{"compound": "CH3 adsorbed on the N-terminated (10-11) surface of ε-TaN", "method": "detailed balance with unit sticking on optB88-vdW//rev-vdW-DF2", "remark": "the same calculation in rev-vdW-DF2 missed its lab check on binding energies", "log10 of the desorption rate constant in s⁻¹ at 200 °C": -12.6, "log10 of the desorption rate constant in s⁻¹ at 300 °C": -7.7, "log10 of the desorption rate constant in s⁻¹ at 400 °C": -4.2}
{"compound": "Ru(acac)3(ad) → Ru(acac)2(ad) + acac(ad) at the ruthenium (10-11) surface", "system": "acac: acetylacetonate", "method": "r²SCAN+rVV10//rev-vdW-DF2", "remark": "the same calculation in rev-vdW-DF2 missed its lab check; close to its periodic image, so may depend on the cell's size", "activation energy (Ea) relative to the adsorbed reactant state [eV]": 0.67}
{"compound": "amorphous InGaZnO4 (a-InGaZnO4)", "system": "O atom (bonded to 2 In and 2 Ga; 2.61 Å from the defect) at an O vacancy holding one H (charge +1; as H on metal; the missing O was bonded to 1 In, 1 Ga and 1 Zn; nearest metals Ga at 2.0 Å, In at 2.3 Å, Zn at 2.5 Å, Ga at 2.8 Å and Ga at 3.2 Å)", "method": "r2SCAN meta-GGA", "remark": "such values missed their lab check; a learned potential made the glass", "¹⁷O C_Q [MHz]": 2.50, "asymmetry parameter of the nuclear quadrupole interaction": 0.29}
{"compound": "the aqueous cleavage of the P-O bond of [PH(O)2-OCH2CH3]⁻ by acid hydrolysis with H3O⁺", "system": "3 further explicit waters, etchant at 1 mol/L, direct path with no adduct", "method": "ωB97M-V/C-PCM//B3LYP-D4", "remark": "this method missed its lab check", "Gibbs free energy barrier at 25 °C (largest rise from the reactants or any preceding minimum) [kJ/mol]": 100.2, "log₁₀(k_TST/s⁻¹) per bond (25 °C, [etchant] = 1 M)": -4.8}
{"compound": "Pca2_1 Hf0.5Zr0.5O2:(Y,Ga) with 6.25% Y and 6.25% Ga on the cation sublattice and 3.12% charge-compensating V_O on the O sublattice", "system": "stress-free, one quasi-random Hf14Zr14Y2Ga2O62 cell", "method": "DFT (PBEsol)", "average clamped static dielectric constant": 24.7, "static dielectric constant along the long a axis at fixed strain": 20.8, "ε22^S (static)": 24.6, "low-frequency dielectric constant along [001], the polar axis, at constant strain": 28.8}
{"compound": "a free-standing (110) film of 4 cation layers cut from rutile (P42/mnm) GeO2", "system": "2×1 cell, with 2 × (O replaced by NH) on each face per 36 Å² cell", "method": "one-shot HSE06 on r²SCAN+rVV10 orbitals and geometries", "remark": "not checked against measurements; sensitive to the arrangement of H", "ionization energy shift with respect to the bare film (referenced to the bulk band edge, average of both faces) [eV]": -2.11}
{"compound": "non-crystalline GeS2", "system": "reaction Ge-S + H2O → Ge-OH + H-S of one molecule with one Ge-S bond, at one 2.23 Å bond picked as typical, with the attacked Ge bonded to 4 S, and the leaving S to 2 Ge at an angle of 109° to the bond", "method": "rev-vdW-DF2 on r²SCAN+rVV10 geometries", "remark": "barely checked against measurements; a learned potential made the glass; other bonds change too; probably about 0.2 eV too low, to judge by coupled cluster on molecules; includes the molecule's move from another atom, where it may react more easily", "activation barrier ΔE‡ referenced to the molecule's most stable precursor state at the bond [eV]": 0.96}
{"compound": "In-Ga-Zn oxide (amorphous, 1:2:1 metal atomic ratio)", "system": "99 O atoms, defect-free, quenched sample 2", "method": "HSE06 on r²SCAN geometries", "remark": "such values missed their lab check; a learned potential made the glass", "site-averaged absolute value of C_Q for ¹⁷O (all O sites) [MHz]": 4.36, "¹⁷O QCC C_Q (mean magnitude over the 64 oxygen atoms coordinated to 3 metal centers) [MHz]": 5.06, "¹⁷O QCC C_Q (mean magnitude over the 35 oxygen atoms coordinated to 4 metal centers) [MHz]": 3.07}
{"compound": "wurtzite AlN", "space_group": "P63mc", "system": "vacancy of Al, charge -3, atom: N with 3 Al at 1.78 to 1.80 Å, 2.1 Å from the defect", "method": "r2SCAN meta-GGA", "ground-state Bader charge of N [e]": -2.32, "N Bader charge variation ΔQ with respect to the perfect lattice [e]": 0.08}
{"compound": "*SiCl2I2 → *SiClI2 + *Cl on NbSi2(10-12) (Si-terminated)", "method": "RPBE//rev-vdW-DF2", "remark": "not checked against measurements", "energy of reaction with all species adsorbed separately [eV]": -1.05}
{"compound": "CH3CHCH(a) → CH3CCH(a) + H(a) on the W(110) facet", "method": "rev-vdW-DF2", "remark": "this method missed its lab check; the saddle is mainly another motion than the bond's breaking", "activation energy (Ea) relative to the adsorbed reactant state [eV]": 0.05}
{"compound": "amorphous In-Ga-Zn oxide (In:Ga:Zn = 1:1:2)", "system": "In atom (neighbours O at 2.09, 2.12, 2.20, 2.28 and 2.40 Å; nearest metal Zn at 3.21 Å; 2.24 Å from the defect) at an O vacancy (charge +1; the missing O was bonded to 2 In and 1 Ga; nearest metals Ga at 1.8 Å, In at 2.2 Å, In at 2.2 Å, Ga at 3.3 Å and Ga at 3.5 Å)", "method": "HSE06 on r²SCAN geometries", "remark": "not checked against measurements; a learned potential made the glass; it may ionize in a larger cell; this method's Ga and In couplings were 30 to 70% too small in two measured radicals; the isotropic part lacks core polarization; this form is never the stable one in HSE06", "isotropic hyperfine parameter a for In-115 [MHz]": 990, "¹¹⁵In HFCC (smallest-magnitude principal component) [MHz]": 957, "principal ¹¹⁵In hyperfine coupling constant of intermediate magnitude [MHz]": 961, "largest-magnitude eigenvalue of the In-115 hyperfine matrix [MHz]": 1053}
{"compound": "*AlCl3F → *AlCl2F + *Cl on RuAl(100) (Al-terminated)", "method": "optB88-vdW//rev-vdW-DF2", "remark": "this method puts whole depositions too far uphill", "energy of reaction with all species adsorbed separately [eV]": 0.02}
{"compound": "the reaction CCHCHCCHC* → CHCCHCHC* + C* on Rh(111) precovered with 4.0 CO per nm²", "system": "1.01 nm² cell", "method": "harmonic transition-state theory on optB88-vdW//rev-vdW-DF2", "remark": "the same calculation in rev-vdW-DF2 missed its lab check on clean surfaces' barriers", "log10(k1/s⁻¹), forward step, T = 200 °C": 0.5, "log10(k1/s⁻¹), forward step, T = 300 °C": 2.9, "log10(k1/s⁻¹), forward step, T = 400 °C": 4.5, "log10 of the reverse rate constant in s⁻¹ at 300 °C, per site at unit coverages": 2.8}
{"compound": "a-SiO2 (4.1 OH/nm²)", "system": "band of the bend of CH bonded to two C and Hf (mixed with the C-C stretch of CH bonded to two C and Hf; the highest in wavenumber of 6 such; 2 modes per cell) at the reacting site after the step O-H* + O-Hf(C5H5)(NMe2)2* → (O)2Hf(C5H5)(NMe2)* + HNMe2 (earlier: HfCp(NMe2)3 binds at O-H and loses NMe2 as HNMe2), 1.5 nm² cell", "method": "r²SCAN+rVV10", "remark": "not checked against measurements; one small patch, and a learned potential made the glass; the product may have lower forms", "per-cell infrared absorption intensity for light polarized normal to the surface [km/mol]": 0.8}
{"compound": "NH3-induced splitting of In(OH)2(H2O)-OIn(OH)2(H2O) (In2O3 model cluster) at its In–O bond under aqueous conditions", "system": "3 further explicit waters, etchant at 1 mol/L, a path on which the metal first binds the new group", "method": "ωB97M-V/C-PCM//B3LYP-D4", "remark": "this method missed its lab check; includes the metal's uptake of water; the metal may hold too few waters; forms with a further bridge, which can be much lower, were left out", "Gibbs free energy of association of the separated reactants into the reactant complex at 25 °C [kJ/mol]": -61.8, "Gibbs free energy of the first transition state (In-N bond formation) relative to the separated reactants at 25 °C [kJ/mol]": -38.0, "ΔG of the intermediate vs. separated reactants (bond intact, new ligand other than H2O on the metal, 25 °C) [kJ/mol]": -95.8, "Gibbs energy of the In–O cleavage transition state (TS2) at 25 °C measured from the reactants at infinite separation [kJ/mol]": -48.0, "Gibbs energy ΔG of the post-reactive complex relative to the reactants at infinite separation (25 °C) [kJ/mol]": -52.5}
{"compound": "amorphous Ga-Zn oxide (Ga:Zn = 1:1)", "system": "O atom (neighbours Ga at 1.82 Å (which has 4 O), Ga at 1.83 Å (3 O), Zn at 2.19 Å (4 O); 1.87 Å from the defect) at an O vacancy holding one H (charge 0; as H on metal; the missing O was bonded to 1 Ga and 2 Zn; nearest metals Zn at 1.5 Å, Zn at 2.1 Å, Ga at 2.7 Å, Ga at 3.0 Å and Ga at 3.4 Å)", "method": "r2SCAN meta-GGA", "remark": "not checked against measurements; a learned potential made the glass; this form is never the stable one in HSE06", "oxygen-17 isotropic hyperfine coupling (HFC) [MHz]": -40.2, "principal value of A(¹⁷O) with the smallest magnitude [MHz]": -27.2, "principal ¹⁷O HFCC (middle in magnitude) [MHz]": -27.6, "¹⁷O HFC tensor principal value of greatest magnitude [MHz]": -65.9}
{"compound": "the reaction AlH2(acac)* → AlH2* + acac* on Al-terminated θ-CuAl2(001)", "system": "acac: acetylacetonate", "method": "harmonic transition-state theory on optB88-vdW//rev-vdW-DF2", "remark": "the same calculation in rev-vdW-DF2 missed its lab check on barriers; DFT didn't follow the whole path", "log₁₀ of the surface reaction probability per collision from the gas phase at 300 °C": 0.0}
{"compound": "bare Cu2O(111) surface", "system": "ordered monolayer of the phosphonic acid C18H39O3P (R-PO(OH)2 → RPO3H* + H*, R = octadecyl, H* on a surface anion), 3.23 molecules per nm², 1 per cell", "method": "BEEF-vdW on rev-vdW-DF2 geometries", "remark": "not checked against measurements; a non-stoichiometric surface may be more stable; includes a rearrangement of the surface", "reaction energy per molecule relative to the uncoated surface and gas-phase molecules (negative = favorable) [eV]": -3.18}
{"compound": "gas-phase reaction MoOCl2 → MoCl2 + O", "method": "optB88-vdW//PBE0-D3(BJ)", "remark": "not checked against measurements", "ΔH_rxn at 298 K [kJ/mol]": 710.9}
{"compound": "amorphous Ga-Zn oxide (Ga:Zn = 1:5)", "system": "Zn atom (bonded to 4 O; 3.52 Å from the defect) at an O vacancy (charge 0; the missing O was bonded to 4 Zn; nearest metals Zn at 1.5 Å, Zn at 1.7 Å, Zn at 2.0 Å, Zn at 2.1 Å and Zn at 2.8 Å)", "method": "r2SCAN meta-GGA", "remark": "such values missed their lab check; a learned potential made the glass", "QCC C_Q for Zn-67 [MHz]": -17.5, "asymmetry parameter of the nuclear quadrupole interaction": 0.57}
{"compound": "polar orthorhombic (Pca21) Hf0.5Zr0.5O2 with In on 12.5% of the cation sites and compensating vacancies on 3.12% of the O sites", "system": "stress-free, one quasi-random Hf14Zr14In4O62 cell", "method": "r2SCAN meta-GGA", "remark": "not checked against measurements", "average high-frequency dielectric constant ε∞": 4.77}
{"compound": "N at the Cu(111)/N-terminated TiN(111) coincidence interface", "system": "most stable site, one solute atom per 0.66 nm², matched at 4:3 surface cells, rotated by 30°, TiN strained by -2.4% and -2.4%", "method": "r2SCAN meta-GGA", "remark": "an idealized interface, with no sites tried inside the TiN", "distance between the nitrogen solute and its closest copper neighbor [Å]": 1.92, "net Bader charge of the N solute [e]": -1.25, "V_Voronoi of the N solute [Å3]": 7.1}
{"compound": "titanium monoarsenide", "space_group": "P63/mmc", "system": "r2SCAN structure", "method": "r²SCAN + SOC + Boltzmann transport with a constant relaxation time", "remark": "the same calculation in r2SCAN missed its lab check on Hall coefficients for a constant mean free path", "ordinary Hall coefficient R0 at 295 K in a weak field parallel to a (negative for electron-like carriers) [×10⁻¹⁰ m³/C]": -1.20, "normal Hall coefficient at 295 K in a weak magnetic field parallel to c (negative for n-type conduction) [×10⁻¹⁰ m³/C]": -1.43, "direction-averaged ordinary low-field Hall coefficient RH at 295 K (negative for electrons) [×10⁻¹⁰ m³/C]": -1.28}
{"compound": "SiH2I2 adsorbed on bare anatase TiO2(101)", "system": "coverage 0.86 per nm², reacted: split into SiH2I (on O and Ti) and I (on Ti), 1 I-Si bond opened", "method": "r²SCAN+rVV10", "remark": "not checked against measurements; other products may be lower", "reactive adsorption energy from the gas (negative if exothermic) [eV]": -1.65}
{"compound": "HCl on the 2×1 reconstructed Si(100) surface terminated by one Cl per dimer atom", "system": "coverage 0.85 per nm², intact", "method": "RPA+rSE@PBEsol//r²SCAN+rVV10", "remark": "not checked against measurements", "ΔE_ads (negative means binding) [eV]": -0.16}
{"compound": "lone Li atom on a substrate-free pristine 1T-ZrS2 single layer", "system": "at the transition state for passing through", "method": "r²SCAN+rVV10", "remark": "the spin state depends on the k-mesh", "Li magnetic moment (Hirshfeld) [μ_B]": 0.00, "total magnetization [μ_B]": 1}
{"compound": "an adlayer of MoCp on Si-terminated hexagonal MoSi2(10-11)", "system": "1.07 nm² cell", "method": "RPBE//rev-vdW-DF2", "remark": "not checked against measurements; the surface itself rearranges", "E_form per adsorbate (mean, 4.7 nm⁻², reference states Mo(s), CH4(g), H2(g)) [eV]": 6.87}
{"compound": "fcc Cu(100) with a H coverage of 7.8 atoms/nm², randomly deposited and annealed", "system": "mean of 2 samples, 102 Å² surface cell", "method": "LAK + Boltzmann transport", "remark": "the same calculation in r2SCAN missed its lab check; the samples are probably one ordered structure", "1 − p, with p the Fuchs specularity parameter (0 for specular reflection)": 0.749, "one surface's contribution to (ρ − ρ0)d in a thick film [μΩ cm nm]": 8.54}
{"compound": "H interstitial near the interface of noncrystalline SiO2 on noncrystalline InGaZnO4 (model 2)", "system": "1.5 Å into the amorphous SiO2 from interface 1, bonded to 1 O at charge +1, bonded to 1 O at charge -1", "method": "TASK", "remark": "one site in one model; a metastable level in HSE06; includes a wider rearrangement of the stack; the H stays a proton, with its electrons on the stack's own atoms; the same calculation in HSE06 missed its lab check", "E(0/-1) − EV, with EV of amorphous InGaZnO4 [eV]": 2.01}
{"compound": "Cl⁻ coordination to aqueous [NiCl2(H2O)4] forming [NiCl3(H2O)3]⁻ with loss of H2O", "method": "LC-ωPBE-D3(BJ)/SMD//B3LYP-D4 with no outer waters", "remark": "the same calculation in ωB97M-V/SMD missed its lab check; the method's mean absolute error on like measurements is 8.8 log units", "log₁₀ K_bind (25 °C)": 3.5}
{"compound": "In-Ga-Zn oxide (amorphous, 1:1:4 metal atomic ratio)", "system": "Zn atom (bonded to 4 O at 2.02 to 2.11 Å), defect-free, quenched sample 4", "method": "LAK on r²SCAN geometries", "remark": "such values missed their lab check; a learned potential made the glass", "QCC C_Q for Zn-67 [MHz]": 25.4}